TiN(001)/a-ZrO2/TiN(001) MIM stack with an additional O areal density of 5.2 nm⁻², IF2
functional: LAK
remark: one small model of the interface; the same calculation in HSE06 failed its lab check
electron barrier from the Fermi level to the oxide's CBM: 1.61 eV

symmetric Ru(0001)/a-HfO2/Ru(0001) capacitor structure, IF1
functional: r2SCAN
remark: one small model of the interface; the same calculation in HSE06 failed its lab check
electron barrier from the Fermi level to the oxide's CBM: 1.87 eV

stack of amorphous Al2O3 between Mo(110) electrodes with 6.2 extra O atoms/nm², IF1
functional: r2SCAN
remark: one small model of the interface; the same calculation in HSE06 failed its lab check
electron barrier from the Fermi level to the oxide's CBM: 1.46 eV

stack of monoclinic HfO2(010) between W(110) electrodes, IF1
functional: r2SCAN
remark: one small model of the interface; the same calculation in HSE06 failed its lab check
electron barrier from the Fermi level to the oxide's CBM: 1.04 eV

a-HfO2 dielectric layer contacted on both sides by TaN(001), IF1
functional: PBEsol
remark: one small model of the interface; the same calculation in HSE06 failed its lab check
electron barrier from the Fermi level to the oxide's CBM: 0.73 eV

TiN(001)/a-Ta2O5/TiN(001) MIM stack with an additional O areal density of 5.2 nm⁻², IF2
functional: LAK
remark: one small model of the interface; the same calculation in HSE06 failed its lab check
electron barrier from the Fermi level to the oxide's CBM: 1.75 eV

stack of monoclinic HfO2(010) between TiN(001) electrodes with 3.7 more O per nm², IF1
functional: LAK
remark: one small model of the interface; the same calculation in HSE06 failed its lab check
electron barrier from the Fermi level to the oxide's CBM: 1.81 eV